1. 2H-WS2 (P63/mmc) with a substitutional Tc_W density of 7.7×10²⁰ cm⁻³ (4.17% of the W sublattice), bulk layered crystal, periodic array of neutral dopants, at the undoped r2SCAN+rVV10 lattice, a competing form, site symmetry -6m2: r²SCAN+rVV10 (remark: not checked against measurements) ΔE relative to the preferred form with site symmetry mm2 0.09 eV, average Tc nearest-neighbor distance 2.391 Å, Tc displacement from the substitutional site 0.00 Å, total spin moment per impurity 0.62 Bohr magnetons